Computed values

Within vdW-DF-C09, a (110) slab of Rh2NiGe (space group Fm-3m, cubic) (4.2 Å film) (remark: doubtful) is found to have a spin polarization P close to the Fermi level of -53.48 %.
Au replacing Pb (site 4 of 7) in Pb7S3SeTe3 (space group Cm, monoclinic) (1 in 21) was studied in r²SCAN+rVV10+SOC (remark: doubtful: it includes the strain energy of another functional's geometry), where its substitution energy equals 2.05 eV.
Within PET-OMat-S (machine-learned potential), B19 MoRh is found to have an atomic volume of 14.7 Å³ per atom.
Within rev-vdW-DF2, N replacing C in Ta2CSeTe (space group P3m1, trigonal) (1 in 7) is found to have an average DOS within approximately ±0.4 eV of the Fermi level of 0.250 states/eV per atom.